With r²SCAN+U, we obtain for rhombohedral Ca3Fe2(SeO3)6 (R-3c, rhombohedral) a shear modulus μ of 31 GPa and a Young's modulus of elasticity of 78 GPa.
With r²SCAN+rVV10, we obtain for hexagonal ErY3Cu4Ge4 (P63mc, hexagonal) a shear modulus μ of 55 GPa and a Young's modulus of elasticity of 137 GPa.
With r²SCAN, we obtain for orthorhombic CaB2O4 (Pbcn, orthorhombic) a shear modulus μ of 41 GPa and a Young's modulus of elasticity of 106 GPa.
Calculations on rhombohedral K6Sr2Ti3Ru4TeO24 (R-3m, rhombohedral) with r²SCAN yield a shear modulus μ of 110 GPa and a Young's modulus of elasticity of 272 GPa.
Calculations on hexagonal TiMn2GaC2 (P63/mmc, hexagonal) with GGA-PBEsol yield a shear modulus μ of 113 GPa and a Young's modulus of elasticity of 286 GPa.
Calculations on tetragonal Ti5Fe2C5Sb (P4/mmm, tetragonal) with GGA-PBEsol yield a shear modulus μ of 147 GPa and a Young's modulus of elasticity of 362 GPa.
Calculations on rock-salt CrTe with r²SCAN yield a shear modulus μ of 34 GPa and a Young's modulus of elasticity of 88 GPa.
With r²SCAN+U+rVV10, we obtain for (H3O)Fe2O(AsF6)4F (Pmc21) a shear modulus μ of 15 GPa and a Young's modulus of elasticity of 36 GPa.
Calculations on cubic Yb3Zn3Bi4 (I-43d, cubic) with r²SCAN yield a shear modulus μ of 26 GPa and a Young's modulus of elasticity of 66 GPa.
With r²SCAN+U, we obtain for LaMo2O6 (C2/m) a shear modulus μ of 62 GPa and a Young's modulus of elasticity of 166 GPa.
Calculations on trigonal Sb4Si2Te3 (P-3m1, trigonal) with r²SCAN+D4 yield a shear modulus μ of 19 GPa and a Young's modulus of elasticity of 47 GPa.
Calculations on tetragonal InGaTe2 (I4/mcm, tetragonal) with LDA yield a shear modulus μ of 20 GPa and a Young's modulus of elasticity of 50 GPa.
With r²SCAN, we obtain for orthorhombic Re3OsN (Pmm2, orthorhombic) a shear modulus μ of 233 GPa and a Young's modulus of elasticity of 589 GPa.
With GGA-PBEsol, we obtain for tetragonal Li2MgTiCu2Ga2 (P-4m2, tetragonal) a shear modulus μ of 59 GPa and a Young's modulus of elasticity of 145 GPa.
Calculations on cubic MnZr2S4 (Fd-3m, cubic) with r²SCAN yield a shear modulus μ of 24 GPa and a Young's modulus of elasticity of 65 GPa.
With r²SCAN, we obtain for orthorhombic ZrMoBN (Cmcm, orthorhombic) a shear modulus μ of 192 GPa and a Young's modulus of elasticity of 471 GPa.